We ran r²SCAN+rVV10 on a gain peak (mostly the symmetric C-H stretch of CH3 bonded to N) in the infrared difference spectrum (after less before, reacting groups only, field normal to the surface, 20 cm-1 line width) of the step O-H* + SiMe3(NMe2) → O-SiMe2(NMe2)* + CH4 on amorphous SiO2 with 4.1 OH/nm² (cell area 1.5 nm²) (remark: such values missed their lab check in r2SCAN+rVV10; one small patch, and a learned potential made the glass; noisy force constants; the product may have lower forms) and found that its harmonic wavenumber is 2989 cm-1.

When the band of the rock of CH3 bonded to Si (mixed with the wag of SiH2 bonded to C and Si; the higher in wavenumber of 2 such; 2 modes per cell) at the reacting site before the step SiH2CH3* → SiH* + CH4(g) (at two bonded surface atoms (Si-SiH2CH3 and Si-H)) on otherwise H-terminated Si(110) (cell area 1.3 nm²) is calculated with r²SCAN+rVV10, the harmonic wavenumber (intensity-weighted mean) is 870 cm-1 and the harmonic wavenumber with D in place of H is 677 cm-1.

We ran r²SCAN+rVV10 on the band of the rock of CH3 bonded to Si (the 3rd highest in wavenumber of 3 such; one mode per cell) at the reacting site after the step O-H* + SiMe3Cl → O-SiMe3* + HCl on surface-hydroxylated α-Al2O3(0001) with bridge-bonded OH at an areal density of 15.3 nm⁻² (cell area 1.4 nm²) (remark: such values missed their lab check in r2SCAN+rVV10; the product may have lower forms) and found that its harmonic wavenumber is 663 cm-1 and its harmonic wavenumber with D in place of H is 499 cm-1.

When the H interstitial complexed with the N interstitial in monoclinic hafnium(IV) oxide (charge +2, C1 symmetry, local vibrational mode: the 3rd highest of 4, a bend or wag of H across its bond to N) is calculated with HSE06 at r²SCAN's lattice (remark: the structure may be metastable in r2SCAN), the harmonic wavenumber is 1359 cm-1.